Simulation summary

1. Pt3SSe5 in Cm: r2SCAN+rVV10 density of states within about 0.2 eV of the Fermi level 0.063 states/eV per atom
2. Ba2MgAgAl4 in C2/m, uniaxially strained by +1.6% along [010]: r2SCAN+SOC calculated band gap 0.00 eV